amorphous HfO2 with 6.7×10¹⁴ OH/cm², reaction [C6H5N]H* + ZnEt2 → [C6H5N]ZnEt* + C2H6 (ZnEt2 = diethylzinc) at a full inhibitor layer of aniline (bound by aniline + OH* → C6H6N* + H2O; 4.2 per nm²), 1.19 nm² cell, gas at 10 Pa by transition-state theory on optB88-vdW//r2SCAN+rVV10 (remark: not checked against measurements; one patch of a glass that a learned potential made; with estimated vibrations) → log10 of the rate constant of the reaction from the adsorbed state in s⁻¹ (250 °C) -5.1